Computed values

At the r2SCAN level, zinc and silicon co-doped AlN, hexagonal BN-like polymorph with planarity enforced, 16.7% and 16.7% of cation sites respectively (εxx = εyy = -1% referred to the wurtzite phase's (0001) plane, one SQS realization, Al32Zn8Si8N48) (remark: not checked against measurements) shows a relative energy (wurtzite film = 0) of 570.1 meV per formula unit.
At the LDA level, zinc and silicon co-doped GaN, hexagonal BN-like polymorph with planarity enforced, 8.33% and 8.33% of cation sites respectively (εxx = εyy = -2% referred to the wurtzite phase's (0001) plane, one SQS realization, Ga40Zn4Si4N48) (remark: not checked against measurements) shows a relative energy (wurtzite film = 0) of 647.0 meV per formula unit.